First-principles data

Crystal	Space group	System	Theory	Remark	Result
amorphous SiO2 between TiN(001) electrodes with 1.7 more O per nm²	-	O atom (bonded to 1 Si at 1.62 Å and 1 Ti at 1.88 Å with an angle of 95°; bonded to the added Ti; 4.0 Å into the amorphous SiO2 from the electrode's outer plane) at Ti on Si's site (2.1 Å into the amorphous SiO2 from the electrode's outer plane) in a stack	LAK ΔSCF on r2SCAN geometries	atoms' shifts narrowly missed their lab check; one small model of the interface; the oxide's binding energies are probably too high	O 1s BE (vs. E_F, calibrated to one measured line) 530.58 eV
bare tetragonal SrTiO3(001), TiO2-ended	-	ordered monolayer of the alcohol C10H5F17O (R-OH → RO* + H*, R = 1H,1H,2H,2H-perfluorodecyl, H* on a surface anion)	rev-vdW-DF2	this kind of calculation missed its lab check	grafting density giving the lowest per-molecule energy (of 1.65, 2.2 and 3.3) 1.65 molecules/nm²
bare Ru(0001)	-	band of the wag of H bonded to B and Ru (the higher in wavenumber of 2 such; one mode per cell) at the reacting site after the step BH3 → BH2* + H*, 1.0 nm² cell	r2SCAN+rVV10	not checked against measurements; the product may have lower forms	absolute IR intensity A per cell (E-field perpendicular to the surface) 0.2 km/mol
GeSe (amorphous)	-	one He atom, at one cell's bottleneck, in a ring of 11 Ge and 5 Se atoms, centred 2.15 Å from the nearest atom of the undisturbed glass, closest contact He to Se 2.54 Å	r2SCAN+rVV10	a learned potential made the glass	jump length across the barrier 4.6 Å; greatest start-to-end displacement of an atom of the glass matrix in the activated hop 0.3 Å; migration energy E_m for that individual jump from its shallower side, computed with coarser settings 0.34 eV; E_m of that single hop from its lower-energy site (coarser settings) 0.58 eV
indium interstitial in amorphous TiO2	-	charge +3, mean over cells	r2SCAN	a learned potential made the glass	Bader charge on the indium (In) atom before migration 2.01 e; total magnetisation at the starting point of the migration path 0.0 μ_B; nearest-neighbour distance of In in the initial state of migration 2.04 Å; elastic strain energy of the glass network at the start of migration 3.01 eV
a-InZnO (In:Zn = 1:2)	-	O atom (bonded to 4 Zn; 3.14 Å from the defect) at an O vacancy holding two H (charge +2; as one H on metal and a hydroxyl; the missing O was bonded to 1 In and 3 Zn; nearest metals Zn at 1.7 Å, In at 1.9 Å, Zn at 2.2 Å, Zn at 2.7 Å and In at 3.3 Å)	LAK on r2SCAN geometries	such values missed their lab check; a learned potential made the glass; the sign means little, as η is near 1	¹⁷O quadrupolar coupling constant C_Q 2.39 MHz
HfSiO4	I41/amd, no. 141	defect pair of a lanthanum-on-hafnium substitution and an yttrium-on-hafnium substitution (LaHf–YHf), charge 0, spin 1, about C1 symmetry	HSE06	the defect's images may have set the spin's place	combined contribution of all hafnium atoms to the net spin magnetisation -0.03 electrons; combined contribution of all lanthanum atoms to the net spin magnetisation 0.02 electrons; combined contribution of all oxygen atoms to the net spin magnetisation 2.05 electrons; combined contribution of all silicon atoms to the net spin magnetisation -0.03 electrons; combined contribution of all yttrium atoms to the net spin magnetisation 0.00 electrons
gas-phase reaction CoCp(CO)2 + Si(OCH3)(OSiH3)3 → Co(CH3O)(CO)2 + Si(OSiH3)3(cyclo[CHCHCHCHCH])	-	second reactant: a molecular model of a methoxy group; surface modeled: silica	ωB97X-D3(BJ)	-	entropy of the transition state of step 1 in the 2-step triplet path relative to the isolated reactants at 298 K and 1 bar -231.0 J/(mol K); change in zero-point energy from the separated reactants to the transition state of step 1 in the 2-step triplet path -2.7 kJ mol⁻¹